r²SCAN run on AgGa5S8 (P-42m) finished: static relative permittivity = 9
r²SCAN run on trigonal MgZnSnF6 (P312) finished: static relative permittivity = 20
r²SCAN run on monoclinic Mg5ZnO6 (C2/m) finished: static relative permittivity = 11
r²SCAN and r²SCAN+rVV10 run on triclinic Na2B2O4(OH)4·6H2O (P-1) finished: static relative permittivity = 5
r²SCAN and r²SCAN+rVV10 run on hexagonal GaTe (P6_3/mmc) finished: static relative permittivity = 10 [experiment: GaTe (monoclinic, C2/m): static permittivity = 9.66 (in the basal plane)]
r²SCAN+rVV10 and HSE06 run on MgCr2Te4 (Fd-3m) finished: static relative permittivity = 12
r²SCAN run on rhombohedral K2Zr(NH2)6 (R-3c) finished: static relative permittivity = 22
r²SCAN run on Zr2TiNi4Sb4 (I-42m) finished: static relative permittivity = 23
r²SCAN and r²SCAN+rVV10 run on RbYTe2 (P63/mmc) finished: static relative permittivity = 11
r²SCAN+U and HSE06 run on monoclinic CuMgCoF6 (C2/c) finished: static relative permittivity = 6
r²SCAN run on triclinic CeHf7O16 (P-1) finished: static relative permittivity = 20
r²SCAN+U and HSE06 run on tetragonal InGeMoO6 (P4_2nm) finished: static relative permittivity = 31
r²SCAN run on monoclinic Cu2In2TeS3 (C2) finished: static relative permittivity = 13
r²SCAN run on tetragonal LaAgOTe (P4/nmm) finished: static relative permittivity = 20
r²SCAN run on Na3Mg(CO3)2Cl (Fd-3) finished: static relative permittivity = 6
r²SCAN+U+rVV10 and HSE06 run on RbTiBr3 (P-1) finished: static relative permittivity = 8
r²SCAN and HSE06 run on orthorhombic CaCu3O4 (Cmmm) finished: static relative permittivity = 10
r²SCAN run on Al2S3 (R-3c) finished: static relative permittivity = 14
r²SCAN+U and HSE06 run on corkite (PbFe3(PO4)(SO4)(OH)6) finished: static relative permittivity = 25
r²SCAN run on orthorhombic YB3O6 (Ibam) finished: static relative permittivity = 8
r²SCAN+U and HSE06 run on rhombohedral MnFe2Sb2(PO4)6 (R-3) finished: static relative permittivity = 8
r²SCAN+U and HSE06 run on monoclinic Sr7Mn4O15 (P2_1/c) finished: static relative permittivity = 18
r²SCAN and r²SCAN+rVV10 run on Cs2HgPdCl6 (I4/mmm) finished: static relative permittivity = 8
r²SCAN run on BaCeO3 (Pnma) finished: static relative permittivity = 29
r²SCAN and r²SCAN+rVV10 run on orthorhombic BaEr2Se4 (Pnma) finished: static relative permittivity = 14
r²SCAN run on orthorhombic Sc2TiO5 (Cmc2_1) finished: static relative permittivity = 19
r²SCAN run on triclinic BaNpO4(OH)·H2O (P-1) finished: static relative permittivity = 9
r²SCAN and HSE06 run on monoclinic PtAuTeO6 (C2/c) finished: static relative permittivity = 10
r²SCAN run on Li4(BH4)(NH2)3 (I213) finished: static relative permittivity = 6
r²SCAN run on orthorhombic Sr3MgSiN4 (Pnna) finished: static relative permittivity = 15
r²SCAN run on trigonal ZnS (P3m1) finished: static relative permittivity = 8 [experiment: ZnS (zincblende, F-43m): static permittivity = 8.5]
r²SCAN and HSE06 run on trigonal BaGeIrO6 (P312) finished: static relative permittivity = 14